Simulation summary

r²SCAN with spin–orbit coupling gives electrons in the conduction band of GaReSi in P4/nmm (remark: The undoped crystal's own electrons and holes change the coefficient by 10 μV/K or more up to 10¹⁸ per cm³ at 300 K, up to 10¹⁹ at 600 K and up to 10²⁰ at 900 K, and the second set's often at heavier doping and lower temperature too. Those values hang on the gap, and on giving electrons and holes the same relaxation time. HSE06 gives these bands a gap of 0.63 eV) a S at carrier concentration 1e+18 cm⁻³ and T = 600 K of 0 μV/K.
r²SCAN with spin–orbit coupling predicts that ScAgS2 in P-3m1 (remark: The undoped crystal's own electrons and holes change the coefficient by 10 μV/K or more up to 10¹⁸ per cm³ at 900 K, and the second set's often at heavier doping and lower temperature too. Those values hang on the gap, and on giving electrons and holes the same relaxation time. r2SCAN usually makes a gap too narrow. HSE06 gives these bands a gap of 1.91 eV) has an intrinsic thermopower at 600 K of 154 μV/K.
r²SCAN gives Pd2SrSbAs in P4/nmm a modulus of rigidity of 20.5 GPa, a Young modulus of 57.2 GPa and a universal elastic anisotropy (AU) of 0.37.
r²SCAN gives the 197Au Mössbauer spectrum of Cu2AgAu2Zn2 in C2/m a Mössbauer quadrupole splitting of gold of -0.11 mm/s, an electric field gradient Vzz at Au of -0.93 ×10²¹ V/m² and an EFG asymmetry parameter η at the Au site of 0.73.
r²SCAN+rVV10 predicts that F-43m ZnS(110) on F-43m SiGe(110), fit 2 has an interfacial dipole of -0.33 eV.
r²SCAN with HSE06 band edges predicts that a Si_{Al} center in Al6Sr2O11 in Pnnm (site 8h at 0.12 0.29 0.21, in the growth that favours it most) has a defect formation energy with EF halfway between the VBM and CBM of -0.66 eV.
r²SCAN predicts that Al3Ru2Co in P4/mmm (remark: The state that began with all its spins parallel has lost its moments, and lies 16 meV per spin above this order in r2SCAN, which is far less than parallel spins do in the model. So its spins don't follow the model, and none of these values can be relied on) has a Neel temperature of 112 K, a TMF of 148 K, a ΘCW of -126 K and a lowest spin-wave speed c_min of 48 km s⁻¹.
HSE06 gives ScCe2Rb2S6 in C2/m a largest magnitude of the magnetisation integrated over one Ce-centred atomic sphere of 0.99 Bohr magnetons.
HSE06 with a spin-orbit shift predicts that HfS2 on BiTeI has a theoretical bandgap of BiTeI of 0.974 eV and a theoretical bandgap of HfS2 of 2.007 eV.
r²SCAN predicts that VNiSe3 in Ama2 has a maximum spin-wave velocity of 27 km s⁻¹.
r²SCAN gives In2Sr5N4 in Cmce a Drude plasma frequency of 2.04 eV, an rms electron group velocity at EF of 4.68 ×10⁵ m/s, a resistivity–mean free path product (ρλ) of 59.6 ×10⁻¹⁶ Ω m², a lowest Drude plasma frequency of 0.22 eV, a plasma frequency along the direction where it is highest of 3.46 eV and a resistivity–mean free path product along the best axis of 20.6 ×10⁻¹⁶ Ω m².
r²SCAN with HSE06 band edges predicts that a Cl_{O} center in GaIn3O6 in Ia-3 (in the growth that favours it most) (remark: further charges may be stable) has a defect formation energy with EF halfway between the VBM and CBM of 0.53 eV.
r²SCAN+U gives rhombohedral Fe2S3O12 (at 300 K) a frequency at which the normalised accumulated lattice thermal conductivity reaches 90% of 231 1/cm.
r²SCAN+rVV10 predicts that Au-197 Mossbauer data on AuHg2RbCl8 in P-1 has a Mössbauer quadrupole splitting of gold of -0.84 mm/s, an electric field gradient Vzz at Au of -7.86 ×10²¹ V/m² and an EFG asymmetry parameter η at the Au site of 0.26.
r²SCAN with spin–orbit coupling gives Al2RuFe in P4/mmm a Fe orbital moment for magnetization along the b axis of 0.077 Bohr magnetons and an Al orbital moment for magnetization along the b axis of -0.003 Bohr magnetons.
r²SCAN gives ZrTi3Rh2 in P4mm a number of electrons per f.u. not assigned to any atom of 0.16.
r²SCAN+rVV10 gives Cu3VSe4(100) [P-43m] deposited on Ag2ZnSnS4(001) [I-42m] a work of interfacial separation of 0.75 J/m2 and an interfacial dipole of 0.55 eV.
r²SCAN predicts that In7AuCa2 in P-4m2 has an electric field gradient Vzz at Au of -12.3 ×10²¹ V/m² and an EFG asymmetry parameter η at the Au site of 0.00.
r²SCAN predicts that Ga2Ir4CrSc in P4/mmm has a size of the Cr NMR quadrupolar coupling CQ of 0.420 MHz, a highest-frequency Cr NQR line of 0.210 MHz, an electric field gradient Vzz at Ir of 14.3 ×10²¹ V/m², an EFG asymmetry parameter η at the Ir site of 0.03, a size of the Ir NMR quadrupolar coupling CQ of 283 MHz and a highest-frequency Ir NQR line of 141 MHz.
r²SCAN with HSE06 band edges gives Sc on V's site in ScVO2(SeO3)2 in P21/c (remark: further charges may be stable) a trap depth Ec − Et (2−/3−) of 0.42 eV.
r²SCAN with HSE06 band edges gives a Nb_{W} center in WSc2O6 in P42/mnm (in the growth that favours it most) (remark: further charges may be stable) a defect formation energy with EF halfway between the VBM and CBM of 0.53 eV.
r²SCAN+rVV10 predicts that Au-197 Mossbauer data on AuAgSe4 in P21/m has a Mössbauer quadrupole splitting of gold of 2.35 mm/s, an electric field gradient Vzz at Au of 22.1 ×10²¹ V/m² and an EFG asymmetry parameter η at the Au site of 0.10.
r²SCAN with spin–orbit coupling predicts that C8H22MnSi2 in P-1 has a magnetocrystalline anisotropy coefficient of 0.014 MJ/m³ and a MAE of 0.025 meV per magnetic atom.
r²SCAN gives CaPt2Zn9 in I41/amd an electric field gradient Vzz at Pt of 12.4 ×10²¹ V/m² and an EFG asymmetry parameter η at the Pt site of 0.73.
r²SCAN with spin–orbit coupling gives VTe2 in C2/m a Te orbital moment for magnetization along the b axis of 0.011 Bohr magnetons, an orbital magnetic moment of vanadium with spins along the a axis of -0.006 Bohr magnetons and an orbital magnetic moment of tellurium with spins along the a axis of 0.011 Bohr magnetons.
r²SCAN with spin–orbit coupling predicts that CrSbS2 in R-3m has a Cr orbital moment for magnetization along the c axis of -0.014 Bohr magnetons and an orbital magnetic moment of chromium with spins along the a axis of -0.017 Bohr magnetons.
r²SCAN+rVV10 predicts that W(110) bonded to LiGaO2(100) (remark: this method failed a lab check: a work of adhesion's change between two substrates) has a work of separation (WoS) of 1.89 J/m2, an interfacial work of adhesion (bounded above by 2γ of the metal) of 1.89 J/m2 and a contact angle (CA) of 121 degrees.
r²SCAN predicts that Egyptian blue (CuCaSi4O10) (at 300 K) has a median lifetime of phonons carrying heat along the best-conducting direction of 1.5 ps.
r²SCAN with spin–orbit coupling gives RhCr in Cmmm a Cr orbital moment for magnetization along the b axis of 0.002 Bohr magnetons and an orbital magnetic moment of chromium with spins along the a axis of 0.001 Bohr magnetons.
r²SCAN+rVV10 gives AlInP2(001) [P-4m2] [zincblende (100)] deposited on GaAs(100) [F-43m], coincidence cell 2 an interfacial dipole of 0.15 eV.
r²SCAN gives La5Ca in P-62m a mean Bader charge on calcium atoms of 1.08 e and a mean Bader charge on lanthanum atoms of -0.22 e.
r²SCAN with spin–orbit coupling gives CrMo5Si2 in P-4m2 a Cr orbital moment for magnetization along the c axis of 0.008 Bohr magnetons and an orbital magnetic moment of chromium with spins along the a axis of 0.000 Bohr magnetons.